With RPBE-D3//r²SCAN+rVV10, we obtain for N2O adsorbed on the hydroxylated α-Al2O3 (0001) surface (15.3 bridging OH nm⁻²) (coverage 0.73 per nm², intact) (remark: not checked against measurements) a ΔE_ads (negative means binding) of -0.33 eV. With transition-state theory on optB88-vdW//r²SCAN+rVV10, we obtain for the reaction [C2H2N3]* + HfCp(NMe2)3 → NMe2* + [C2H2N3]Hf(C5H5)(NMe2)2* (HfCp(NMe2)3 = (cyclopentadienyl)tris(dimethylamido)hafnium) at a full inhibitor layer of 1,2,4-triazole (bound by triazole → C2H2N3* + ½ H2; 5.4 per nm²) on Cu(111) (clean surface) (1.48 nm² cell, gas at 10 Pa) (remark: not checked against measurements; a structure isn't fully relaxed; from a constrained structure, not a true saddle; with estimated vibrations) a log10 of the surface reaction rate constant relative to the adsorbed state, k in s⁻¹, T = 250 °C of -16.7. With RPBE//rev-vdW-DF2, we obtain for BHCl adsorbed on Ni(111) (remark: the same calculation in rev-vdW-DF2 missed its lab check) a formation energy relative to BH3(g), HCl(g) and H2(g) of -1.92 eV. Calculations on wurtzite Al0.75Sc0.25N with Si on 8.33% of the cation sites and C on 8.33% of the anion sites (stress-free, one quasi-random Al32Sc12Si4C4N44 cell, single domain) with DFT-LDA (remark: not checked against measurements) yield a second-order elastic constant C11 of 330 GPa, a second-order elastic constant C12 of 160 GPa, a second-order elastic constant C13 of 134 GPa, a second-order elastic constant C33 of 226 GPa and a second-order elastic constant C44 of 107 GPa. With PBE0-D3(BJ), we obtain for the gas-phase reaction AlMe2(SiCl3) → AlMe2 + SiCl3 a d(Al-Si) to the leaving ligand in the reactant of 2.465 Å, a total WMBO to the leaving ligand of 0.83, an inverse compliance constant of the breaking bond of 128 N/m, a q_Bader(LG), reactant (LG = leaving group) of -0.74 e and an electronic dissociation energy to frozen fragments of 310 kJ/mol. Calculations on the gas-phase dissociative ionization e⁻ + Hf(NMe2)(OH)3 → Hf(OH)3⁺ + NMe2 + 2 e⁻ with PBE0-D3(BJ)//ωB97X-D3(BJ) (remark: not checked against measurements) yield a reaction threshold energy from thermochemistry at 0 K of 10.23 eV. With HSE06 (relaxed in HSE06), we obtain for O_i in a-InGaZnO4 (quench rate 270 K/ps) (at a site where it rests at charge 0 as a peroxide ion, with O bonded to Ga at 1.84 Å, Zn at 2.01 Å, and O bonded to In at 2.13 Å, Fermi level at the conduction band minimum, against ½O2) (remark: a learned potential made the glass; not checked against measurements, and a related check on crystals missed; one site in one model) a charged-state formation energy (q = 0) of 1.08 eV and a charged-state formation energy (q = -2) of -0.96 eV. Calculations on the gas-phase reaction Mo(NtBu)2H(NMe2) → Mo(NtBu)2 + HNMe2 with r²SCAN-D4//PBE0-D3(BJ) (remark: not checked against measurements; a ground state's spin is unsure) yield a 298 K reaction enthalpy of 278.3 kJ/mol. With HSE06 hybrid DFT, we obtain for a single N-for-O substitution in an amorphous oxide with cation composition In:Ga:Zn = 3:1:1 (at an O site originally bonded to Ga at 1.86 Å, Zn at 2.06 Å, In at 2.34 Å, In at 2.48 Å) (remark: a learned potential made the glass; not checked against measurements, and a related check on crystals missed; the RPA puts such levels lower in energy; one site in one model) a transition level (+1/−1) below Ec of 0.30 eV. With r²SCAN-D4//ωB97X-D3(BJ), we obtain for the gas-phase reaction Hf(MeCp)2(CH3)2 + SiH3OH → Hf(OSiH3)(MeCp)2(CH3) + CH4 (second reactant: a molecular model of a lone silanol, in its smallest model; surface modeled: silica) (remark: not checked against measurements) an enthalpy barrier at 298 K with respect to the free reactants on the singlet potential energy surface of 4.7 kJ/mol. Calculations on HNEtMe adsorbed on amorphous SiO2 with 4.1 OH per nm² (coverage 0.69 per nm², intact) with RPBE-D3//r²SCAN+rVV10 (remark: the same calculation in r2SCAN+rVV10 missed its lab check; one small patch, and a learned potential made the glass; the surface is metastable, as it has a lower form; at best metastable, as a reacted form is lower in r2SCAN+rVV10) yield a ΔE_ads (negative means binding) of -1.01 eV. Calculations on Mo on Si's site at the Si core of the basal 90° Shockley partial in SiC in P63mc (4H polytype, Burgers vector 1/3⟨1-100⟩, line along ⟨11-20⟩, glide plane (0001), core structure: glide set, with the double-period reconstruction, one defect per 12.3 Å of line) with r2SCAN meta-GGA (remark: not checked against measurements) yield a Fermi level above the bulk VBM at which the defect at the core changes between charge states +1 and 0 of 1.01 eV, a Fermi level above the bulk VBM at which the defect at the core changes between charge states 0 and -1 of 2.27 eV, a +2/+1 charge-state transition energy in the bulk crystal, away from the dislocation, referenced to the bulk valence band edge of 0.33 eV and a +1/0 charge-state transition energy in the bulk crystal, away from the dislocation, referenced to the bulk valence band edge of 0.88 eV.